Calculated properties

## Pt3P2S8 in P-3m1
r²SCAN+D4 results
remark: without LO-TO splitting
highest-frequency Γ mode without LO–TO splitting: 737 cm-1

## tetragonal Li2CN2 in I4/mmm
HSE results
computed minimum vertical gap between the valence and conduction bands: 4.91 eV

## rhombohedral Th2GeTe in R-3m
r²SCAN results
formation energy per atom: -1.2 eV/atom

## triclinic K5BiMoO4 in P-1
r²SCAN results
average volume per atom: 26 Å³/atom

## Ca3SnS4 in Pm-3m
r²SCAN+rVV10 results
average volume per atom: 23 Å³/atom

## rhombohedral Y2Th5O13 in R3m
r²SCAN results
largest principal value of the r2SCAN BTE lattice thermal conductivity tensor at 300 K: 4.56 W/m-K
phonon mean free path at which the normalized cumulative κ_L reaches 0.5 (BTE with r2SCAN, T = 300 K): 8.7 nm
average lattice thermal conductivity κ_L at 300 K without isotope scattering (Boltzmann transport equation, r2SCAN): 3.76 W/m-K
four-phonon scattering fraction for heat-carrying modes at 300 K from the Boltzmann transport equation with r2SCAN: 13 %

## rhombohedral Na4HgP2 in R-3m
HSE results
formation energy per atom: -0.4 eV/atom

## orthorhombic K4MgMoN4 in Pban
GGA-PBEsol results
D_calc: 3.02 g cm⁻³

## NASICON-type RbZr2(PO4)3
a learned potential, quasi-harmonic to first order, on a structure that the potential relaxed and DFT didn't results
thermal expansion coefficient along the c axis at 300 K from a machine-learned potential: 2.0 ×10⁻⁶ K⁻¹
experiment: linear thermal expansion coefficient = -0.36 10⁻⁶/K (rhombohedral, NaZr2(PO4)3 type, 293 to 1273 K, average linear coefficient)

## orthorhombic MgAl2 in Immm
r²SCAN results
net magnetization: 0.0 μB per atom

## ScMo2B4 in Immm
r²SCAN results
net magnetization: 0.0 μB per atom

## cubic K3CoO4 in I-43m
r²SCAN+U results
formation energy per atom: -1.3 eV/atom